r²SCAN-D4//ωB97X-D3(BJ) run on gaseous Fe(acac)3, name: tris(acetylacetonato)iron (remark: not checked against measurements) finished: vertical electron affinity = 1.37 eV, anion vertical detachment energy = 1.90 eV